When Zn5S4Se (R3m) is calculated with GGA-PBE, the me* is 0.15 m0.

When CsPbClI2 (Pmmm) is calculated with WC (remark: doubtful), the me* is 0.80 m0.

We ran GGA-PBE on BiIn2GaO6 (R3) and found that its me* is 0.58 m0.

We ran DFT-LDA on YAlO3 (Imma) (-2% biaxial strain in the (001) plane) and found that its me* is 0.77 m0.

We ran DFT-LDA on CdSnMgO3 (Pmm2) and found that its me* is 0.35 m0.

We ran TPSS on BaCaSn2O6 (Amm2) (on the lattice of BaCaTi2O6) and found that its me* is 0.26 m0.

We ran GGA-PBE on Ba3HfTi2O9 (Pmm2) (+1.2% biaxial strain in the (100) plane) and found that its me* is 0.84 m0.

We ran GFN1-xTB (tight binding) on columbite TiO2 (-3% uniaxial strain along [010]) (remark: doubtful) and found that its me* is 3.12 m0. Experimentally, unstrained TiO2 (anatase, I41/amd) has an electron mass of 1 m_e (smallest effective mass, slightly oxygen-deficient).

We ran PBE+D3(BJ) on 14H-SiC (P3m1) (-0.8% biaxial strain in the (0001) plane) and found that its me* is 0.48 m0. As measured, unstrained SiC (alpha, wurtzite, P63mc) has an electron mass of 0.6 m_e (300 K).

We ran GGA-PBEsol on matlockite (PbFCl) (at 4 GPa) and found that its me* is 0.39 m0.

We ran GGA-PBEsol on Li4GeCO6 (C2) (at 4 GPa) and found that its me* is 1.37 m0.

When a nanosheet of Zr2Se3S (-1.5% biaxial strain in its plane) is calculated with GGA-PBE (remark: doubtful: the gap is so narrow that the bands may be inverted), the me* is 0.32 m0.